Computed values

At the HSE06 hybrid DFT level, In4As3Sb (R3m) (-1.5% biaxial strain in the (0001) plane) shows a calculated band gap of 0.00 eV.